DFT results

[PBE+D3] ordered Ge0.5Si0.5O2 [C2221], gallium-for-germanium substitution (Ga_Ge), 1/4 substitution: net spin moment of the cell = 1 μB, largest spin moment on one atom = 0.177 μB
[PBEsol] Al5P3N2 [R3m], (11-20) surface, 3.6 Å film: ionization potential = 5.50 eV
[PET-MAD-S 1.6 (machine-learned potential)] (001)-oriented CdSe2O5 surface [C2/c], 13.1 Å thick: surface energy = 0.28 J/m²
[PBE] GeSiN2O [Cm], (010) surface, 9.0 Å film: mean distance to the nearest neighbour = 1.709 Å, distance between the film's outermost nuclei = 8.687 Å, shortest distance between two atoms = 1.636 Å
[PBE] (010)-oriented TaW2CN2 surface [Amm2], 4.4 Å thick: mean distance to the nearest neighbour = 2.094 Å, distance between the film's outermost nuclei = 2.707 Å, shortest distance between two atoms = 2.048 Å
[PET-OMat-S (machine-learned potential)] CoNiSi4 [R-3m], platinum-for-nickel substitution (Pt_Ni), 1/4 substitution: substitution energy = -0.04 eV
[LDA] RuCoNiCu [I-4m2]: density of states within about 0.2 eV of the Fermi level = 1.408 states/eV per atom, mean Fermi velocity = 2.066 10⁵ m/s
[LDA] ThCo2As2, (100) film, about 8 Å thick (on the ordered crystal's own axes), with Ni for the outermost Co: density of states within about 0.2 eV of the Fermi level = 0.704 states/eV per atom, spin polarisation near the Fermi level = 2.15 %, largest spin moment on one atom = 0.094 μB
[AM05] ordered W0.375Mo0.625N [P-6m2], phosphorus-for-nitrogen substitution (P_N) (site 4 of 4), doped with 12.5% phosphorus: density of states within about 0.4 eV of the Fermi level = 0.431 states/eV per atom
[PET-OMat-S (machine-learned potential)] Ti4CN3 [R-3m]: volume = 9.8 Å³ per atom
[HSE06] ordered Ge0.5Si2.5N4 [Pm], carbon-for-nitrogen substitution (C_N) (site 8 of 8), 1/24 substitution: calculated widest gap near the Fermi level = 3.041 eV, calculated gap between filled and empty levels = 2.195 eV, net spin moment of the cell = 1 μB, largest spin moment on one atom = 0.402 μB
[PBE] GaVC2 [R3m]: lattice constant a = 3.315 Å, lattice constant c = 15.68 Å
[rigid-ion Morse (force field)] (10-10)-oriented ordered Mg0.5Zn0.5O surface [R-3m], 5.3 Å thick: surface energy = 2.15 J/m²
[PBE] (010)-oriented La2ScInO6 surface [P21/c], 11.5 Å thick: mean distance to the nearest neighbour = 2.161 Å, distance between the film's outermost nuclei = 10.36 Å, shortest distance between two atoms = 2.002 Å
[r²SCAN+D4] wurtzite MgTe [P63mc], neutral vacant tellurium site (Va_Te), 36-atom supercell, Te-rich conditions (remark: doubtful: it includes the strain energy of another functional's geometry): formation energy = 4.37 eV
[PBE] Na2CdPb [F-43m]: density of states within about 0.4 eV of the Fermi level = 0.200 states/eV per atom
[PBE] GeSe, C substituting for Ge in a sheet, under +0.75% of biaxial strain in its plane, 1 in 16 (remark: doubtful: it includes the strain energy of another functional's geometry): substitution energy = 3.58 eV
[LDA] (001)-oriented FeB-type HfSi surface, 5.2 Å thick: work function = 4.38 eV
[LDA] B6P [R-3m]: volume = 8.5 Å³ per atom
[optB88-vdW] AlCl3 [C2/m]: calculated smallest direct gap = 5.157 eV
[HSE06@PBE] BiSb3Te6, free-standing 2D crystal: ionization potential = 5.30 eV
[rSCAN] AuCoAs2 [P-3m1], neutral vacant arsenic site (Va_As), simulation box of 36 atoms: density of states within about 0.4 eV of the Fermi level = 0.649 states/eV per atom
[PBEsol] Ca3BN3 [P4/mmm], (110) surface, 7.5 Å film: ionization potential = 2.92 eV
[r2SCAN] MgBe4SSe4 [Imm2], Sb substituting for S, 1 in 5: net spin moment of the cell = 1 μB, largest spin moment on one atom = 0.174 μB